Computed values

Formula & Space group & Case & Functional & Remark & Result \\
\hline
CaEu$_3$N$_2$ & No. 160 & - & r2SCAN & the magnetic order is undecided & max. atomic moment 6.66 Bohr magnetons; J$_s$ 0.00 T; magnitude of the spin polarization at the Fermi level 0.0 %; ferromagnetic stabilization energy relative to the lowest competing magnetic order -1 meV per magnetic atom \\
I$_3$Br & No. 25 & no spin & r2SCAN+rVV10 & - & mass density 4.13 g/cm³; cohesive energy per atom 1.41 eV atom⁻¹ \\
Sr$_2$Zn$_2$As$_3$ & No. 12 & - & PBE & - & net magnetization 0.0 Bohr magnetons per atom \\
Ca$_2$CuNiN$_2$ & No. 136 & - & r2SCAN & - & mass density 4.28 g/cm³; formation energy ΔE$_{cp}$ relative to the most competing phases 24 meV/atom; cohesive energy per atom 4.40 eV atom⁻¹; D(E$_F$) 0.29 per eV per atom \\